Task: estimate the r2SCAN on HSE06 geometries result for Mg replacing Al next to Be replacing Al in wurtzite aluminium nitride (charge -1, spin 1/2, about Cs symmetry, nucleus: Al with 4 N at 1.87 to 1.92 Å, 2.79 Å from the atom with the most spin) (remark: the sign means little, as η is near 1).
Answer: ²⁷Al quadrupolar coupling constant 3.78 MHz

Q: What does PBEsol on HSE06 geometries give for Ru replacing Al in sapphire (aluminum(III) oxide) (charge +2, spin 3/2, about C3 symmetry, nucleus: Al with 6 O at 1.84 to 1.96 Å, 3.33 Å from the atom with the most spin, mean of 3 alike)?
A: The ²⁷Al quadrupolar coupling constant is -2.16 MHz and the atomic spin population (Voronoi partitioning) is 0.006 electrons.